Relaxed structures from a DFT study of these cases:
- an O vacancy with added S near the interface of amorphous HfO2 on amorphous InGaZnO4
- an O vacancy near the interface of amorphous HfO2 on amorphous InGaZnO4

They can include metastable forms and reference structures, such as a clean host or a free molecule. Learned potentials proposed many of the starting structures, and made any amorphous part.

A periodic cell (Ga20Hf40In20O159SZn20, charge +6), relaxed in r2SCAN:
260
Lattice="11 0 0 0 11 0 0 0 26.3517" pbc="T T T"
O 7.913 1.016 0.064
O 6.045 8.409 0.096
In 1.688 9.302 0.242
O 4.42 5.658 0.441
O 5.167 0.103 0.476
Ga 0.822 4.349 0.683
O 3.406 8.249 0.671
O 10.296 5.56 0.802
In 9.543 2.147 0.909
Zn 5.137 2.039 0.954
O 0.194 7.906 1.189
O 7.671 9.771 1.53
Zn 6.963 7.574 1.609
O 7.164 5.506 1.667
In 4.765 9.604 1.812
In 1.835 1.051 1.9
O 1.787 5.409 1.937
In 9.698 9.468 1.918
O 0.719 10.27 1.882
Zn 7.214 0.614 1.99
O 0.672 2.844 1.968
In 3.616 6.584 2.13
O 3.58 2.213 2.156
Ga 8.992 5.556 2.177
O 6.496 2.464 2.325
O 8.731 7.462 2.416
O 9.177 3.721 2.595
Ga 0.678 6.793 2.605
Zn 6.042 4.28 2.671
O 9.094 0.997 2.84
Zn 2.798 3.821 2.809
O 5.282 7.788 2.759
O 3.188 10.54 2.839
O 2.043 7.801 3.299
O 4.417 4.869 3.42
O 5.853 10.929 3.356
Zn 4.291 1.1 3.648
Ga 1.629 9.658 3.582
Zn 8.035 2.552 3.698
O 10.408 5.938 3.67
In 10.97 3.798 3.794
O 10.34 9.3 3.994
O 1.161 0.679 4.087
O 1.854 4.041 4.532
In 9.091 7.609 4.591
In 10.129 0.409 4.679
In 5.769 7.282 4.683
O 7.465 6.061 4.753
Ga 6.848 10.426 4.78
O 7.264 8.696 4.979
O 6.868 3.224 5.065
O 3.803 2.076 5.345
O 10.111 2.674 5.324
O 3.892 6.582 5.262
O 2.301 9.564 5.368
In 3.632 4.472 5.47
O 8.222 0.375 5.639
In 2.117 0.697 5.968
Zn 5.591 2.135 6.016
Ga 7.228 4.75 5.981
Ga 3.035 8.008 5.987
O 5.77 0.116 6.163
O 0.068 10.729 6.5
O 9.851 7.619 6.571
O 4.783 8.462 6.711
Zn 0.394 8.833 6.769
Ga 10.742 3.224 6.944
O 5.641 5.025 6.982
Ga 7.421 0.501 7.341
O 8.493 4.879 7.32
O 1.83 7.591 7.277
O 1.145 2.005 7.428
Ga 4.816 10.137 7.413
O 0.132 4.917 7.543
O 3.15 4.401 7.56
Zn 5.624 6.973 7.599
Ga 9.777 6.201 7.687
O 3.199 10.917 7.721
O 6.589 2.128 7.763
Zn 1.814 5.803 7.927
O 9.698 2.457 8.335
In 10.662 0.482 8.38
Zn 2.448 2.791 8.543
O 7.258 7.226 8.645
O 8.649 10.83 8.613
Ga 4.715 4.553 8.691
O 6.136 10.52 8.653
In 7.812 3.513 8.769
O 0.668 9.65 8.925
O 4.578 6.437 9.187
In 7.678 9.085 9.24
Ga 2.438 10.216 9.272
Zn 5.656 1.397 9.524
O 4.184 2.829 9.467
O 10.208 6.94 9.466
O 3.839 9.11 9.847
O 6.267 4.511 9.882
O 2.111 6.021 9.86
O 1.416 3.348 10.23
Ga 0.009 8.511 10.233
O 2.127 0.673 10.286
In 10.463 2.947 10.305
Ga 3.268 7.358 10.303
O 7.387 2.01 10.403
O 8.965 4.299 10.399
In 6.327 6.566 10.501
O 10.421 0.921 10.616
O 9.299 9.233 10.795
Ga 9.552 5.943 10.895
In 8.488 0.398 11.058
O 1.659 8.294 11.086
O 6.428 8.864 11.068
O 4.926 0.692 11.228
Ga 1.617 4.929 11.178
In 3.315 2.122 11.332
Ga 4.845 9.879 11.276
Zn 6.898 3.427 11.621
O 8.069 6.613 11.667
Zn 0.93 0.416 11.818
O 4.554 6.796 11.837
O 0.029 5.524 11.993
O 2.941 4.15 12.184
In 8.189 8.561 12.528
Ga 4.272 5.2 12.746
O 3.874 9.312 12.838
O 0.511 9.89 12.83
O 2.213 1.466 12.948
O 5.784 4.173 12.926
Ga 1.929 8.714 12.944
O 7.77 10.732 12.857
O 8.39 2.493 13.027
S 9.888 2.833 13.064
O 1.951 6.872 13.469
Zn 5.254 7.787 13.544
O 10.559 1.639 13.676
O 9.951 7.758 13.807
Hf 0.086 6.098 14.032
O 10.051 4.021 14.061
O 7.033 7.955 14.066
Zn 10.327 9.719 14.312
Hf 7.401 0.752 14.604
O 4.351 5.682 14.568
Zn 4.169 10.041 14.655
Hf 1.784 1.423 14.859
O 5.809 2.178 14.864
O 2.002 8.817 14.997
Hf 5.712 4.186 15.108
Zn 8.233 6.942 15.17
O 7.445 5.01 15.338
O 8.886 10.592 15.348
Hf 2.958 7.061 15.398
O 4.651 8.298 15.438
O 1.406 5.686 15.622
O 5.95 10.722 15.632
O 0.525 10.846 15.571
O 3.261 0.319 15.671
O 8.484 2.145 15.708
O 2.92 2.82 15.794
O 9.905 5.933 15.774
O 0.41 2.297 16.123
Hf 9.08 4.063 16.202
Hf 9.958 0.928 16.542
Hf 4.671 1.601 16.525
O 7.647 7.682 16.887
Hf 1.176 9.419 16.877
O 5.284 3.756 17.021
Hf 6.046 9.022 17.003
O 10.669 8.047 17.135
O 2.328 7.607 17.259
Hf 0.484 6.191 17.426
Hf 1.743 3.18 17.541
O 10.787 4.197 17.47
O 8.198 4.541 17.876
O 5.196 7.355 17.893
O 10.315 10.428 17.92
O 5.915 1.346 18.031
O 7.515 9.958 18.221
O 2.275 10.216 18.239
O 9.375 1.91 18.254
O 3.444 2.154 18.253
Hf 6.792 6.046 18.28
Hf 9.019 8.614 18.286
O 1.99 5.047 18.465
O 4.976 9.844 18.537
O 0.986 1.912 18.86
Hf 3.543 8.389 19.066
Hf 5.23 3.078 19.199
Hf 9.859 3.733 19.32
O 10.524 5.971 19.269
O 8.014 7.127 19.34
O 5.728 5.095 19.587
Hf 6.296 0.121 19.728
Hf 9.87 0.493 19.691
Hf 2.591 0.724 19.729
O 1.636 7.713 19.721
O 9.995 8.686 20.024
O 6.858 2.397 20.2
O 4.581 1.186 20.347
O 8.571 4.698 20.442
Hf 1.396 5.738 20.384
O 0.59 0.034 20.633
O 4.278 7.45 20.633
O 3.032 9.822 20.593
O 8.212 10.916 20.628
O 0.416 4.013 20.708
O 9.711 2.19 20.812
O 4.138 3.716 20.798
Hf 9.271 6.577 20.986
Hf 0.768 9.016 21.135
O 2.296 1.903 21.412
O 6.025 9.878 21.439
Hf 4.643 5.598 21.621
Hf 7.567 3.48 21.772
O 0.18 6.896 21.761
Hf 0.441 2.261 21.935
O 7.958 7.77 21.885
O 2.54 5.827 21.993
O 6.515 5.161 22.221
Hf 4.198 9.167 22.291
Hf 4.144 2.262 22.357
Hf 7.937 9.72 22.375
O 2.117 8.584 22.613
O 10.121 9.492 22.558
O 4.055 0.159 22.839
O 8.941 5.513 22.805
O 6.178 2.378 22.875
O 5.083 7.337 23.085
O 4.163 4.226 23.217
O 8.719 2.847 23.314
O 0.595 0.802 23.461
O 0.461 3.408 23.532
Hf 7.235 6.68 23.543
Hf 1.557 6.864 23.49
O 8.525 0.052 23.968
O 7.247 8.727 24.079
O 3.269 2.065 24.309
Hf 9.678 4.39 24.394
Hf 10.398 10.389 24.39
O 3.97 9.217 24.503
O 6.131 0.276 24.588
Hf 7.281 1.987 24.624
O 0.101 5.971 24.604
O 2.979 6.267 24.722
Hf 4.129 0.19 24.886
O 5.894 5.805 24.865
O 0.624 8.575 24.894
Hf 1.214 2.014 25.03
Hf 3.99 4.306 25.189
O 8.509 6.321 25.187
Hf 4.598 7.388 25.313
O 5.575 3.034 25.696
O 8.231 3.588 25.666
Hf 7.297 9.979 25.768
O 10.802 0.747 25.949
O 10.738 3.283 25.901
Hf 10.168 7.247 25.86
O 9.305 9.2 25.888
O 2.249 3.658 26.034
O 2.375 0.344 26.12
Zn 6.87 4.848 26.228

A periodic cell (Ga20Hf40In20O159SZn20, charge +4), relaxed in r2SCAN:
260
Lattice="11 0 0 0 11 0 0 0 26.3517" pbc="T T T"
O 7.903 0.999 0.005
O 6.077 8.383 0.096
In 1.728 9.287 0.259
O 5.198 0.085 0.426
O 4.476 5.651 0.446
Ga 0.86 4.357 0.711
O 3.442 8.22 0.677
In 9.488 2.187 0.9
O 10.325 5.559 0.855
Zn 5.21 2.03 0.987
O 0.229 7.919 1.19
O 7.671 9.773 1.521
Zn 7.004 7.563 1.634
O 7.189 5.476 1.77
In 4.807 9.587 1.778
In 1.853 1.064 1.88
O 1.846 5.435 1.933
In 9.718 9.546 1.914
O 0.746 10.281 1.856
Zn 7.264 0.612 1.976
O 0.779 2.896 2.011
O 3.631 2.197 2.134
Ga 9.024 5.535 2.228
In 3.695 6.552 2.18
O 6.641 2.441 2.286
O 8.788 7.476 2.391
Ga 0.719 6.801 2.595
O 9.223 0.913 2.71
O 9.222 3.689 2.662
O 3.204 10.529 2.748
Zn 2.842 3.79 2.828
O 5.338 7.801 2.776
Zn 6.184 4.203 2.915
O 2.07 7.816 3.295
O 5.829 10.925 3.293
O 4.457 4.826 3.427
Zn 4.255 1.052 3.643
Ga 1.677 9.668 3.56
O 10.449 5.945 3.672
Zn 8.163 2.438 3.822
In 0.034 3.818 3.833
O 10.402 9.313 3.976
O 1.229 0.69 4.056
O 1.922 4.062 4.546
In 9.152 7.629 4.572
In 10.217 0.402 4.658
In 5.834 7.392 4.737
Ga 6.89 10.483 4.675
O 7.502 6.139 4.799
O 6.806 3.375 4.911
O 7.367 8.786 4.926
O 3.928 6.657 5.156
O 8.2 0.65 5.338
O 3.84 2.028 5.319
O 10.146 2.659 5.315
O 2.463 9.63 5.296
In 3.676 4.573 5.49
Ga 3.076 8.048 5.95
In 2.169 0.687 5.972
Zn 5.619 2.192 5.952
Ga 7.234 4.795 5.998
O 5.871 0.117 6.125
O 9.89 7.593 6.533
O 0.146 10.732 6.473
O 4.853 8.472 6.681
Zn 0.38 8.833 6.806
Ga 10.784 3.183 6.968
O 5.642 5.077 6.964
Ga 7.497 0.561 7.185
O 1.851 7.599 7.189
O 8.525 4.835 7.3
O 1.215 1.997 7.373
O 0.202 4.916 7.398
Ga 4.91 10.154 7.394
O 6.702 2.195 7.606
O 3.184 4.482 7.561
Ga 9.82 6.152 7.625
Zn 5.655 7.015 7.672
O 3.275 10.891 7.71
Zn 1.824 5.853 7.959
O 8.738 10.593 8.093
In 10.638 0.433 8.403
O 9.784 2.409 8.359
Zn 2.486 2.834 8.464
O 7.291 7.285 8.646
Ga 4.756 4.585 8.729
O 6.165 10.592 8.659
In 7.882 3.487 8.811
O 0.732 9.594 8.853
O 4.605 6.454 9.24
In 7.749 9.175 9.248
Ga 2.48 10.205 9.241
Zn 5.67 1.428 9.421
O 4.212 2.825 9.376
O 10.317 6.831 9.359
O 6.298 4.5 9.916
O 2.123 6.116 9.888
O 3.813 9.109 9.93
Ga 0.032 8.43 10.126
O 2.051 0.654 10.226
O 1.477 3.317 10.161
O 7.38 1.981 10.278
O 9.096 4.234 10.32
In 10.536 2.823 10.498
In 6.39 6.591 10.511
Ga 3.297 7.388 10.481
O 10.277 0.778 10.601
O 9.38 9.112 10.664
Ga 9.655 5.867 10.814
O 6.529 8.897 11.023
O 4.928 0.765 11.136
Ga 1.71 4.878 11.12
O 1.524 8.308 11.232
Ga 4.976 9.945 11.231
In 3.273 2.092 11.279
In 8.372 0.637 11.477
O 8.171 6.525 11.582
Zn 0.927 0.279 11.748
Zn 6.758 3.281 11.742
O 0.097 5.38 11.896
O 4.596 6.836 11.877
O 3.13 4.153 12.039
In 8.505 8.386 12.486
Ga 4.319 5.264 12.817
O 2.152 1.404 12.91
O 4.3 9.483 12.861
O 0.205 10.008 12.883
O 7.581 1.954 12.954
O 5.881 4.334 13.093
Ga 1.088 8.421 13.091
O 8.085 10.407 13.073
S 10.203 2.988 13.188
O 10.384 7.536 13.449
O 2.056 6.727 13.461
Zn 5.423 8.067 13.484
O 10.422 1.508 13.693
O 0.558 3.655 13.791
O 7.182 7.759 13.92
Hf 0.273 5.779 14.006
Zn 9.879 10.421 14.113
Hf 7.183 0.905 14.617
Zn 3.909 10.11 14.587
O 4.181 5.553 14.69
Hf 1.492 1.585 14.767
O 5.53 2.197 14.928
O 1.837 8.805 14.897
O 9.597 5.515 15.132
Hf 5.58 4.187 15.241
Zn 8.071 6.742 15.175
Hf 2.958 7.114 15.33
O 4.623 8.323 15.392
O 2.944 0.333 15.64
O 8.583 10.7 15.552
O 0.321 10.991 15.605
O 8.27 2.27 15.731
O 5.693 10.781 15.689
O 2.662 2.828 15.845
O 1.316 5.874 15.816
O 7.129 5.135 15.995
O 0.05 2.469 16.168
Hf 9.13 4.014 16.351
Hf 4.435 1.519 16.538
Hf 9.735 0.97 16.611
O 7.652 7.78 16.82
Hf 1.093 9.52 16.758
Hf 5.987 9.078 16.967
O 4.99 3.658 17.081
O 2.422 7.757 17.234
O 10.676 8.033 17.161
O 10.84 4.442 17.522
Hf 1.605 3.22 17.57
Hf 0.784 6.402 17.762
O 5.211 7.384 17.896
O 5.768 1.338 18.025
O 10.184 10.462 17.96
O 8.356 4.541 18.062
Hf 6.809 6.009 18.135
O 2.098 10.257 18.237
O 9.255 2 18.303
O 3.26 2.093 18.291
Hf 8.962 8.628 18.266
O 7.411 9.949 18.28
O 4.864 9.878 18.503
O 2.099 4.988 18.627
O 0.785 1.984 18.923
Hf 3.543 8.38 19.031
Hf 5.113 3.067 19.159
O 8.063 7.057 19.254
Hf 9.904 3.801 19.39
O 10.599 5.926 19.434
O 5.791 5.023 19.481
O 1.598 7.571 19.609
Hf 6.239 0.149 19.711
Hf 9.833 0.567 19.702
Hf 2.494 0.706 19.737
O 9.993 8.6 20.021
O 6.771 2.329 20.16
O 4.484 1.178 20.356
O 8.642 4.695 20.599
Hf 1.454 5.651 20.559
O 4.243 7.422 20.62
O 2.949 9.775 20.561
O 8.192 10.919 20.621
O 0.526 0.032 20.661
O 4.09 3.766 20.804
O 0.451 3.984 20.849
O 9.639 2.222 20.884
Hf 9.284 6.62 21.002
Hf 0.739 8.987 21.115
O 2.242 1.899 21.423
O 5.984 9.889 21.426
Hf 7.509 3.403 21.708
Hf 4.67 5.61 21.655
O 0.227 6.907 21.821
O 7.884 7.783 21.833
Hf 0.39 2.218 21.981
O 2.59 5.873 22.133
O 6.547 5.14 22.211
Hf 4.097 2.257 22.34
Hf 4.166 9.155 22.28
Hf 7.905 9.721 22.35
O 10.129 9.458 22.545
O 2.097 8.615 22.611
O 4.011 0.137 22.824
O 6.129 2.337 22.846
O 9.002 5.68 22.907
O 5.085 7.331 23.081
O 4.184 4.22 23.235
O 8.627 2.934 23.336
O 0.61 0.771 23.482
O 0.395 3.37 23.579
Hf 7.263 6.683 23.553
Hf 1.542 6.931 23.58
O 8.541 0.042 23.924
O 7.271 8.716 24.076
O 3.248 2.05 24.288
Hf 9.656 4.407 24.433
Hf 10.387 10.376 24.387
O 6.134 0.259 24.532
O 3.972 9.204 24.503
Hf 7.217 2.02 24.635
O 0.105 5.969 24.67
O 2.979 6.28 24.777
Hf 4.127 0.189 24.867
O 5.915 5.787 24.857
O 0.636 8.564 24.912
Hf 1.2 2.007 25.052
Hf 4.006 4.309 25.204
O 8.481 6.308 25.289
Hf 4.62 7.378 25.324
O 5.564 2.99 25.673
O 8.225 3.586 25.732
Hf 7.291 9.987 25.755
O 10.782 0.755 25.939
O 10.743 3.3 25.949
Hf 10.157 7.244 25.917
O 9.31 9.207 25.891
O 2.26 3.653 26.025
O 2.378 0.337 26.104
Zn 6.893 4.917 26.299

A periodic cell (Ga20Hf40In20O159SZn20, charge +6), relaxed in HSE06:
260
Lattice="11 0 0 0 11 0 0 0 26.3517" pbc="T T T"
O 7.924 1.046 0.07
O 6.039 8.427 0.098
In 1.677 9.31 0.246
O 4.396 5.674 0.431
O 5.165 0.111 0.485
Ga 0.799 4.337 0.682
O 3.394 8.267 0.663
O 10.293 5.562 0.789
In 9.581 2.097 0.93
Zn 5.134 2.043 0.961
O 0.169 7.91 1.191
O 7.705 9.78 1.506
Zn 6.943 7.538 1.585
O 7.151 5.476 1.661
In 4.776 9.6 1.797
In 1.842 1.04 1.907
O 1.771 5.406 1.927
In 9.699 9.433 1.929
O 0.729 10.255 1.9
Zn 7.222 0.61 1.993
O 0.665 2.825 1.967
In 3.591 6.593 2.103
O 3.562 2.215 2.156
Ga 8.984 5.541 2.155
O 6.452 2.443 2.381
O 8.702 7.437 2.412
O 9.179 3.716 2.584
Ga 0.663 6.787 2.594
Zn 6.035 4.276 2.705
O 5.26 7.778 2.74
O 9.101 1.006 2.846
Zn 2.794 3.83 2.803
O 3.212 10.543 2.822
O 2.036 7.795 3.271
O 4.4 4.89 3.429
O 5.867 10.9 3.357
Zn 4.325 1.114 3.631
Ga 1.691 9.656 3.566
Zn 8.04 2.554 3.701
O 10.398 5.93 3.651
In 10.961 3.8 3.784
O 10.253 9.289 3.994
O 1.166 0.643 4.09
O 1.841 4.039 4.52
In 5.745 7.252 4.649
In 9.045 7.594 4.581
In 10.13 0.382 4.667
O 7.436 6.048 4.757
Ga 6.845 10.402 4.789
O 7.217 8.665 4.983
O 6.878 3.23 5.079
O 3.808 2.067 5.341
O 10.135 2.664 5.312
O 3.899 6.585 5.302
O 2.32 9.554 5.354
In 3.596 4.483 5.465
O 8.224 0.352 5.629
In 2.117 0.683 5.962
Zn 5.596 2.139 6.022
Ga 7.22 4.752 6.001
Ga 3.044 8.016 6.022
O 5.784 0.114 6.173
O 9.84 7.585 6.538
O 0.069 10.715 6.49
O 4.765 8.472 6.749
Zn 0.369 8.812 6.726
Ga 10.759 3.202 6.933
O 5.646 5.027 7.003
Ga 7.427 0.502 7.332
O 8.481 4.885 7.339
O 1.8 7.58 7.256
O 1.153 1.984 7.42
Ga 4.82 10.15 7.421
O 0.133 4.902 7.519
O 3.156 4.398 7.553
Zn 5.616 6.978 7.613
Ga 9.788 6.186 7.671
O 3.194 10.91 7.716
O 6.612 2.129 7.765
Zn 1.809 5.797 7.934
O 9.708 2.445 8.323
In 10.643 0.462 8.359
Zn 2.453 2.787 8.542
O 8.645 10.811 8.588
Ga 4.723 4.549 8.692
O 7.233 7.267 8.667
O 6.128 10.536 8.663
In 7.823 3.506 8.775
O 0.671 9.67 8.938
O 4.575 6.422 9.205
In 7.654 9.112 9.268
Ga 2.437 10.234 9.275
Zn 5.674 1.399 9.536
O 4.194 2.834 9.469
O 10.209 6.938 9.451
O 6.286 4.51 9.885
O 2.104 6.041 9.862
O 3.82 9.117 9.871
O 1.404 3.367 10.208
Ga 0.007 8.51 10.218
O 2.147 0.691 10.29
In 10.472 2.933 10.281
Ga 3.269 7.361 10.317
O 7.408 2 10.412
O 8.991 4.289 10.387
In 6.329 6.565 10.492
O 10.421 0.923 10.608
O 9.299 9.239 10.796
Ga 9.559 5.938 10.879
In 8.51 0.413 11.098
O 1.641 8.292 11.095
O 6.425 8.879 11.083
O 4.929 0.696 11.241
Ga 1.614 4.932 11.165
In 3.335 2.126 11.335
Ga 4.841 9.886 11.286
Zn 6.916 3.438 11.623
O 8.075 6.617 11.637
Zn 0.945 0.442 11.818
O 4.564 6.79 11.836
O 0.033 5.533 11.986
O 2.951 4.161 12.148
In 8.196 8.551 12.517
Ga 4.273 5.198 12.743
O 3.878 9.31 12.846
O 2.229 1.502 12.948
O 5.77 4.154 12.928
Ga 1.94 8.722 12.943
O 0.561 9.931 12.86
O 7.8 10.727 12.874
O 8.421 2.496 13.02
S 9.906 2.846 13.061
O 1.953 6.89 13.476
Zn 5.26 7.781 13.547
O 10.581 1.664 13.671
O 9.964 7.777 13.784
O 10.056 4.025 14.049
Hf 0.088 6.119 14.021
O 7.045 7.937 14.041
Zn 10.35 9.727 14.317
Hf 7.417 0.746 14.621
O 4.345 5.677 14.563
Zn 4.179 10.031 14.67
Hf 1.795 1.424 14.856
O 5.824 2.168 14.875
O 2.007 8.818 15.019
Hf 5.704 4.175 15.101
Zn 8.214 6.939 15.178
O 7.433 5.003 15.327
Hf 2.958 7.065 15.404
O 4.659 8.288 15.443
O 8.908 10.604 15.36
O 1.399 5.702 15.615
O 5.972 10.71 15.638
O 0.543 10.852 15.593
O 3.281 0.334 15.657
O 8.505 2.148 15.712
O 2.926 2.819 15.801
O 9.9 5.938 15.753
O 0.431 2.295 16.126
Hf 9.07 4.076 16.187
Hf 4.674 1.611 16.536
Hf 9.976 0.935 16.552
O 7.646 7.682 16.899
Hf 1.181 9.414 16.891
O 5.277 3.737 17.01
Hf 6.051 9.026 17.021
O 10.671 8.042 17.139
O 2.327 7.601 17.267
Hf 0.478 6.183 17.416
Hf 1.747 3.175 17.541
O 10.778 4.194 17.46
O 8.198 4.555 17.863
O 5.206 7.359 17.908
O 10.319 10.425 17.922
O 5.911 1.343 18.047
O 7.517 9.951 18.232
O 2.289 10.209 18.246
O 9.38 1.897 18.264
O 3.446 2.157 18.259
Hf 6.799 6.055 18.3
Hf 9.026 8.617 18.29
O 1.974 5.048 18.459
O 4.982 9.841 18.551
O 0.995 1.908 18.857
Hf 3.544 8.393 19.078
Hf 5.231 3.073 19.21
Hf 9.861 3.723 19.315
O 10.525 5.974 19.268
O 8.026 7.136 19.352
O 5.723 5.087 19.577
Hf 6.292 0.12 19.738
Hf 9.871 0.48 19.699
Hf 2.59 0.725 19.735
O 1.638 7.717 19.728
O 10.001 8.717 20.022
O 6.853 2.402 20.217
O 4.579 1.189 20.354
O 8.57 4.691 20.428
Hf 1.383 5.742 20.375
O 0.598 0.036 20.636
O 4.272 7.448 20.642
O 3.032 9.822 20.601
O 8.206 10.919 20.636
O 0.408 4.016 20.707
O 9.732 2.18 20.799
O 4.15 3.717 20.81
Hf 9.268 6.566 20.986
Hf 0.77 9.018 21.137
O 2.298 1.908 21.416
O 6.028 9.878 21.447
Hf 4.628 5.601 21.634
Hf 7.559 3.503 21.78
O 0.174 6.901 21.754
Hf 0.442 2.264 21.936
O 7.978 7.77 21.899
O 2.525 5.822 21.986
O 6.503 5.182 22.219
Hf 4.199 9.173 22.297
Hf 4.144 2.265 22.363
Hf 7.938 9.719 22.377
O 2.114 8.583 22.615
O 10.122 9.501 22.562
O 4.063 0.168 22.85
O 8.92 5.488 22.79
O 6.179 2.403 22.891
O 5.074 7.345 23.088
O 4.15 4.229 23.222
O 8.729 2.833 23.289
O 0.588 0.809 23.467
O 0.458 3.402 23.54
Hf 7.227 6.688 23.545
Hf 1.556 6.862 23.48
O 8.52 0.049 23.978
O 7.232 8.737 24.074
O 3.265 2.066 24.319
Hf 9.674 4.387 24.38
Hf 10.399 10.386 24.39
O 3.974 9.228 24.498
O 6.131 0.295 24.607
Hf 7.296 1.993 24.613
O 0.097 5.974 24.587
O 2.977 6.277 24.713
Hf 4.132 0.196 24.893
O 5.888 5.83 24.872
O 0.63 8.582 24.904
Hf 1.209 2.014 25.031
Hf 3.967 4.319 25.188
O 8.519 6.343 25.162
Hf 4.591 7.402 25.309
O 8.2 3.618 25.6
O 5.553 3.065 25.721
Hf 10.168 7.249 25.843
Hf 7.309 9.988 25.762
O 10.708 3.265 25.908
O 9.307 9.194 25.861
O 10.814 0.732 25.956
O 2.223 3.668 26.025
O 2.374 0.34 26.128
Zn 6.824 4.816 26.226
